Computed values

We ran AMSET (on r2SCAN's bands) on Dy9Al5S21 (R3) and found that its μe in the photodiode is 8.0 cm² V⁻¹ s⁻¹ and its mobility μp of holes in the photodiode material is 14.1 cm² V⁻¹ s⁻¹. When 2H-LiNbSe2 (P63/mmc) is calculated with AMSET (on r2SCAN's bands), the μe in the photodiode is 258.4 cm² V⁻¹ s⁻¹ and the mobility μp of holes in the photodiode material is 247.7 cm² V⁻¹ s⁻¹.